We ran PBEsol on NiPtPd8Bi2 [C2/m] (at 6 GPa) (remark: without LO-TO splitting) and found that its maximum zone-center phonon frequency (no LO-TO splitting) is 220 1/cm.